Simulation summary

Compound & Symmetry & System & Functional & Remark & Result & observed \\
\hline
In4GaAl3P8 & Cm & Sn substituting for Al (site 2 of 2), 1 in 6 & HSE06 & - & computed largest energy gap near the Fermi level 1.748 eV; computed occupied-unoccupied gap 0.000 eV & - \\
PdCa$_4$O$_6$ & R-3c & Mg substitutional on Ca (MgCa) (6-fold site), 1 in 16 & evGW@r²SCAN & - & computed largest energy gap near the Fermi level 4.651 eV; computed occupied-unoccupied gap 4.651 eV & - \\
BeGeSb2 & I-42d & Si substituting for Ge, 1 in 10 & r²SCAN & - & computed largest energy gap near the Fermi level 0.241 eV; computed occupied-unoccupied gap 0.241 eV & - \\
SnHf$_4$Se$_{10}$ & C2/m & - & HSE06+D3(BJ) & - & computed largest energy gap near the Fermi level 0.830 eV; computed occupied-unoccupied gap 0.830 eV & - \\
Mg3CdZn2S6 & R3m & neutral Mg vacancy (site 2 of 3), 48-atom cell & r²SCAN & - & computed largest energy gap near the Fermi level 2.212 eV; computed occupied-unoccupied gap 0.000 eV & - \\
ordered Mg$_{0.25}$Cd$_{0.75}$Te & Pmm2 & - & r²SCAN & - & computed largest energy gap near the Fermi level 1.572 eV; computed occupied-unoccupied gap 1.572 eV & - \\
ordered Sn$_{0.1}$Si$_{0.9}$ & I-4 & - & GGA-PBEsol & - & computed largest energy gap near the Fermi level 0.472 eV; computed occupied-unoccupied gap 0.472 eV & - \\
InAl3AsSb3 & Amm2 & neutral Al-on-In antisite, 32-atom cell & HSE06 & - & computed largest energy gap near the Fermi level 1.004 eV; computed occupied-unoccupied gap 1.004 eV & - \\
In4AlAs4Sb & I-4m2 & neutral Al-on-As antisite (next to 4 In), 30-atom cell & r²SCAN & - & computed largest energy gap near the Fermi level 0.255 eV; computed occupied-unoccupied gap 0.000 eV & - \\
HfSnS4 & P3m1 & - & HSE06+D3(BJ) & - & computed largest energy gap near the Fermi level 1.972 eV; computed occupied-unoccupied gap 1.972 eV & - \\
InGa5P4As2 & Cm & neutral As-on-P antisite (site 3 of 4), 36-atom cell & r²SCAN+D3(BJ)-ATM & - & computed largest energy gap near the Fermi level 1.299 eV; computed occupied-unoccupied gap 1.299 eV & - \\
Ge4Si & I41/amd & neutral Ge-on-Si antisite, 50-atom cell & GGA-PBEsol & - & computed largest energy gap near the Fermi level 0.331 eV; computed occupied-unoccupied gap 0.331 eV & undoped Ge0.8Si0.2 (alloy, Fd-3m): band gap = 0.86 eV (single crystal) \\
BaV3O8 & P21/m & K substituting for Ba, 1 in 4 & PBE0 & doubtful & computed largest energy gap near the Fermi level 1.571 eV & - \\
Ge$_3$AsP$_2$ & C2/m & Sb substitutional on Ge (SbGe) (next to 1 Ge and 3 P), 1 in 18 & HSE06+D3(BJ) & - & computed largest energy gap near the Fermi level 0.599 eV; computed occupied-unoccupied gap 0.000 eV & - \\
YGe$_2$NbO$_8$ & I-4m2 & Al substitutional on Ge (AlGe) (site 1 of 2), 1 in 8 & HSE06 & doubtful: the run may have ended in a false, metastable or unconverged electronic or spin state & computed largest energy gap near the Fermi level 4.515 eV; total magnetic moment per cell 0.250 μ_B; largest on-site spin moment 0.022 μ_B & - \\
MnCd$_2$SbO$_6$ & C2/m & Zn substitutional on Cd (ZnCd), 1 in 8 & HSE06 & not the ground state & computed largest energy gap near the Fermi level 2.765 eV; computed occupied-unoccupied gap 2.765 eV; total magnetic moment per cell 16 μ_B; largest on-site spin moment 3.517 μ_B & - \\
ordered Cd$_{0.75}$Zn$_{0.25}$S$_{0.5}$Te$_{0.5}$ & Pmm2 & As substitutional on Te (AsTe) (next to 2 Cd and 2 Zn), 1 in 8 & HSE06 & - & computed largest energy gap near the Fermi level 1.080 eV; computed occupied-unoccupied gap 0.000 eV & - \\
ordered Ga$_{2.5}$Al$_{0.5}$N$_2$P & P3 & Ge substitutional on N (GeN) (next to 1 Al and 3 Ga), 1 in 12 & CAM-B3LYP & - & computed largest energy gap near the Fermi level 3.188 eV; computed occupied-unoccupied gap 3.188 eV; total magnetic moment per cell 1 μ_B; largest on-site spin moment 0.219 μ_B & - \\
BiHgCsF$_6$ & P312 & neutral native F interstitial (F$_{i}$), 27-atom cell & r²SCAN & - & computed largest energy gap near the Fermi level 3.062 eV; computed occupied-unoccupied gap 0.404 eV & - \\
Cd$_3$PbS$_3$Se & Cm & neutral vacancy on the Se sublattice (VSe) (site 2 of 2), 32-atom cell & HSE06 & - & computed largest energy gap near the Fermi level 1.386 eV; computed occupied-unoccupied gap 1.386 eV & - \\
Cd4S3Se & P-4m2 & - & r²SCAN+D4 & - & computed largest energy gap near the Fermi level 1.380 eV; computed occupied-unoccupied gap 1.380 eV & - \\
Cu$_2$BaTe$_2$ & Pnma & Sb substitutional on Te (SbTe) (site 1 of 2), 1 in 16 & GAM & - & computed largest energy gap near the Fermi level 0.639 eV; computed occupied-unoccupied gap 0.000 eV & - \\
MgRa$_2$Sb$_2$ & Ibam & neutral vacancy on the Sb sublattice (VSb), 30-atom cell & HSE06 & - & computed largest energy gap near the Fermi level 0.869 eV; computed occupied-unoccupied gap 0.000 eV & - \\
BaLiP & P6$_3$/mmc & neutral interstitial F atom (F$_{i}$), 24-atom cell & HSE06 & - & computed largest energy gap near the Fermi level 1.330 eV; computed occupied-unoccupied gap 0.125 eV; total magnetic moment per cell 1 μ_B; largest on-site spin moment 0.294 μ_B & - \\